Simulation summary

compound; space group; system; theory; remark; result
clean Ru(0001) surface; -; "reaction [C4H11O3P]* + Ru(PhEt)(Et-chd) → [C4H11O3P]Ru(PhEt)* + Et-chd (Ru(PhEt)(Et-chd) = (1-ethyl-1,4-cyclohexadiene)(ethylbenzene)ruthenium) at a full inhibitor layer of butylphosphonic acid (bound by BuPO3H2 → PC4H10O3* + ½ H2; 5.7 per nm²), 1.57 nm² supercell, gas pressure 10 Pa"; transition-state theory on rev-vdW-DF2//r2SCAN+rVV10; "not checked against measurements; crowded by its periodic images; from a constrained structure, not a true saddle; its electronic state is in doubt; the reference layer relaxed to a lower form; with estimated vibrations"; "kB T² d ln k/dT for the reaction from the adsorbed state at 250 °C 7.05 eV; common logarithm of the forward reaction rate coefficient (per second, from the adsorbed state) at 250 °C -52.9"
m-HfO2 (100) slab in vacuum (P21/c, 6 cation layers); -; after adsorption of 1 HCl per 27 Å² on each of the two surfaces; LDA on r2SCAN+rVV10 geometries; "not checked against measurements; sensitive to the arrangement of H"; size of the vacuum-level shift from one face to the other 0.01 eV
gas-phase reaction e + MoF3(NH2) → MoF2(NH2) + F⁺ + 2e; -; -; B2GP-PLYP-D3(BJ)//ωB97X-D3(BJ); not checked against measurements; 0 K thermochemical threshold energy 21.94 eV
displacement of H2O from [Fe(H2O)6]³⁺ by C2H7NO to form [Fe(C2H7NO)(H2O)5]³⁺ in aqueous solution; -; ligand, in any protonation state: ethanolamine; ωB97M-V/SMD//B3LYP-D4 with no outer waters; "this method missed its lab check; the method's mean absolute error on like measurements is 8.1 log units"; "log10 of the complex formation constant at 25 °C 12.8; ΔrG⦵(25 °C) -72.8 kJ mol⁻¹"
MoCl on the (111) surface of molybdenum; -; -; rev-vdW-DF2; -; "shortest bond from adsorbate Mo to surface Mo 2.46 Å; d_min(Cl–Mo), adsorbate Cl to surface Mo 2.50 Å; length of the Mo–Cl bond in the adsorbed state 2.46 Å"
Cl-terminated Si(001)-(2×1); -; band of the rock of GeH3 bonded to Ge (2 modes per cell) at the reacting site after the step GeH4(g) + Cl* → GeH3* + HCl(g) (at a surface Ge atom next to Si), cell area 2.4 nm²; DFT (PBEsol); the product may have lower forms; intensity-weighted harmonic frequency ΣI_iω_i/ΣI_i 456 1/cm
bulk MgCl2; R-3m; etch reaction MgCl2(s) + THF(g) → MgCl2(THF)(g); r2SCAN+rVV10; -; overall reaction energy per atom removed 1.35 eV
InGaZnO4; P2/m; vacancy-vacancy pair (V_{O}–V_{In}), ordered cations, In-site coordination 6 O (2.19 Å mean) and O-site coordination 3 In + 1 Zn (2.12 Å mean), magnetic moment 1 μB at charge +2 and 2 μB at charge +1, metastable structure in charge state +2; HSE06 hybrid DFT; "may be a broken-symmetry spin state; one charge is never the lowest (negative U); one charge would lose its carrier to a band; from an extrapolated curve; such barriers missed their lab check, and real ones can be far lower"; "classical barrier to hole trapping by the defect in charge state +1, from configuration-coordinate curves 0.25 eV; Marcus barrier height for hole trapping at the defect with charge +1 0.27 eV"
Ge; Fd-3m; stretched along [111] with all other stress components relaxed to a constant 4 GPa hydrostatic pressure, stress and strain in excess of their hydrostatic values; r2SCAN meta-GGA; -; "interatomic distance for the most elongated Ge–Ge neighbor pair under 0% tensile strain 2.419 Å; interatomic distance for the most elongated Ge–Ge neighbor pair under 1% tensile strain 2.433 Å; interatomic distance for the most elongated Ge–Ge neighbor pair under 2.5% tensile strain 2.456 Å; interatomic distance for the most elongated Ge–Ge neighbor pair under 5% tensile strain 2.496 Å; interatomic distance for the most elongated Ge–Ge neighbor pair under 7.5% tensile strain 2.541 Å; interatomic distance for the most elongated Ge–Ge neighbor pair under 10% tensile strain 2.593 Å"
Si0.5Ge0.5(001) 2×1, H-covered, strained to Si, −2.0%; -; "reaction GeH4(g) + H* → GeH3* + H2(g) (exchange with a surface group; the molecule's Ge atom gives one of its own H atoms to the leaving group, and takes the surface's) at a surface Si atom, 2.36 nm² surface cell"; ωB97M-V//r2SCAN+rVV10; "not checked against measurements; one random arrangement of the alloy"; "binding energy before reaction (negative if bound) -0.28 eV; energy of the separated products relative to the separated reactants -0.26 eV; energy change from separated reactants to products still adsorbed on the surface -0.32 eV; E_des (product) 0.06 eV"
the gas-phase dissociative ionization e⁻ + AlCl3(CO) → AlCl2(CO)⁺ + Cl + 2 e⁻; -; -; r2SCAN-D4//ωB97X-D3(BJ); not checked against measurements; 0 K thermochemical threshold energy 12.13 eV
a-SiO2 with a surface OH coverage of 4.1 per nm²; -; "reaction O-H* + Hf(NMe2)4 → O-Hf(NMe2)3* + HNMe2 (Hf(NMe2)4 = tetrakis(dimethylamido)hafnium) at a full inhibitor layer of butylphosphonic acid (bound by BuPO3H2 + OH* → PC4H10O3* + H2O; 3.4 per nm²), less one molecule per cell,, 1.45 nm² supercell"; r2SCAN+rVV10; "not checked against measurements; one patch of a glass that a learned potential made; the separated products may be too high; the slab has a lower form"; reaction energy between isolated reactants and isolated products -1.01 eV
an interstitial O2 molecule in amorphous In-Ga oxide (In:Ga = 1:1); -; mean over sites beside voids; DD-PBE0; "a learned potential made the glass; not checked against measurements, and a related check on crystals missed"; effective U parameter (correlation energy) 0.23 eV
splitting of chemisorbed SiH3OH into adsorbed SiH2OH and a hydrogen adatom on Si-terminated Mo3Si(110); -; -; harmonic transition-state theory on r2SCAN+rVV10//rev-vdW-DF2; "the same calculation in rev-vdW-DF2 missed its lab check on barriers; no saddle was found on the path"; "log10(k1/s⁻¹), forward step, T = 200 °C 11.3; log10(k1/s⁻¹), forward step, T = 300 °C 11.7; log10(k1/s⁻¹), forward step, T = 400 °C 12.1; common logarithm of the rate constant of the back reaction in s⁻¹ per site, at 300 °C and unit coverages 12.4; log10 of the reactive sticking coefficient at 300 °C 0.0"
adsorbed HCHO on Ni/Si-terminated NiSi(111); -; -; detailed balance with unit sticking on r2SCAN+rVV10//rev-vdW-DF2; the same calculation in rev-vdW-DF2 missed its lab check on binding energies; "log10 of the thermal desorption rate constant k_des in s⁻¹ at 200 °C -8.5; log10 of the thermal desorption rate constant k_des in s⁻¹ at 300 °C -4.0; log10 of the thermal desorption rate constant k_des in s⁻¹ at 400 °C -0.9"
gaseous YI3⁻; -; doublet, anion of: yttrium triiodide; ωB97X-D3(BJ); -; ZPE correction 0.041 eV